DFT results

An O atom (bonded to 1 In, 1 Ga and 1 Zn; 3.76 Å from the defect) at an O vacancy (charge 0; the missing O was bonded to 2 In and 2 Zn; nearest metals In at 1.5 Å, Zn at 2.3 Å, In at 2.3 Å, Zn at 3.3 Å and Ga at 3.4 Å) in InGaZnO4 (amorphous, low density, 5.24 g/cm³) was studied in r²SCAN (remark: not checked against measurements; a learned potential made the glass; with the core hole its sign may differ), where its initial-state O 1s binding-energy shift (relative to its element's mean in the defect-free film) equals 0.18 eV and its initial-state O 1s binding-energy shift (relative to the same atom without the defect) equals 0.15 eV.